Simulation summary

1. B3 beryllium sulfide, -1.5% isotropic strain within the (110) plane: TPSS computed bandgap 3.08 eV [measured: unstrained BeS (F-43m): band gap = 5.5 eV]
2. Nb1 Pt10 Ta1 [C2/m]: optPBE-vdW electronic DOS in a window of about ±0.4 eV centered on the Fermi energy 0.785 states/eV per atom, excess enthalpy over a mechanical mixture of Cmmm NbPt5 and Cmmm TaPt5 0.056 meV per atom
3. In1 N1 Y3 [Pm-3m], biaxially strained by +2.25% in the (001) plane, cell otherwise fixed: BEEF-vdW (remark: without LO-TO splitting) maximum zone-center phonon frequency (no LO-TO splitting) 384 cm-1
4. Br1 Cl1 Cs2 F4 [P2/m]: r²SCAN+D3(BJ)-ATM hole effective mass (harmonic mean over directions) 3.671 m_0, highest phonon frequency at q = 0 for the cell used in the calculation 449.7 cm-1, excess enthalpy over a mechanical mixture of Pnnm CsClF2 and Pnnm CsBrF2 0.899 meV per atom
5. Cd1 Pb4 S1 Te4 [R-3m]: HSE06 computed bandgap 0.88 eV
6. Al1 Ga5 N2 P4 [P3m1], -1.6% isotropic strain within the (11-20) plane: PET-OMat-S+D3(BJ) (machine-learned potential) strain energy 5.772 meV per atom, average in-plane stress (tensile positive) -3.425 GPa
7. Al1 Ca2 Rh3 [R-3m]: HSE06 computed bandgap 0.00 eV
8. Be1 Br3 K1 [Cmc2_1]: evGW0@PBEsol computed bandgap 6.85 eV
9. Cs2Fe4Se3S [Amm2]: PBEsol formation energy from the elements -0.60 eV/atom
10. Na2 Se4 Si1 Zn1 [I-42m]: MACE-MPA-0 (machine-learned potential) lowest zone-center optical phonon frequency (negative if imaginary) -29.35 cm-1
11. CsRbNa2S2 [P4mm]: HSE06 computed direct band gap 3.407 eV
12. Mo1 W3 [Immm], +2% isotropic strain within the (010) plane: EAM (force field) strain energy 19.66 meV per atom, average in-plane stress (tensile positive) 9.518 GPa
13. S4 Ti1 V1 [P2/m]: rVV10 cell volume per atom 18.6 Å^3/atom
14. BiNbO4 [C2/c]: PBEsol polycrystalline shear wave velocity 2.677 km/s, θD from the mean sound velocity 380.1 K
15. C3 V4 [Cmmm]: r²SCAN+SOC formation energy from the elements -0.63 eV/atom
16. C6 Si5 Sn1 [P3m1], biaxially strained by -2.4% in the (0001) plane, cell otherwise fixed: PET-OMat-S+D3(BJ) (machine-learned potential) strain energy 21.86 meV per atom, average in-plane stress (tensile positive) -13.74 GPa
17. GaAuBi2 [R3m], at 3 GPa: r2SCAN computed bandgap 0.00 eV
18. C2 Mo1 N2 Zr3 [P-6m2]: PET-OMAD-S (machine-learned potential) elastic modulus C44 133.1 GPa, νH 0.251, longitudinal acoustic velocity (polycrystalline average) 7.635 km/s, polycrystalline shear wave velocity 4.404 km/s, θD from the mean sound velocity 646.2 K
19. Ra2LaSbO6 [R-3], +1.5% uniaxial strain along [11-20]: LDA (VWN) computed bandgap 3.76 eV
20. Cs2InGaSe4 [C2]: LDA cell volume per atom 33.0 Å^3/atom
21. Cs1 I1 N3 Rb1 [P42_12]: r2SCAN direction-averaged optical dielectric constant 2.775, n∞ (orientational average) 1.666, birefringence (ne − no) -0.111
22. Ag2 Ga2 Ge1 O6 [C2/m]: HSE06 highest phonon frequency at q = 0 for the cell used in the calculation 678.5 cm-1
23. half-Heusler TiIrSb: AM05 conduction-band effective mass 0.63 m_0
24. GaAlAsBi [P3m1]: PBEsol elastic modulus C44 22.17 GPa, νH 0.284, longitudinal acoustic velocity (polycrystalline average) 3.916 km/s, polycrystalline shear wave velocity 2.152 km/s, θD from the mean sound velocity 238.1 K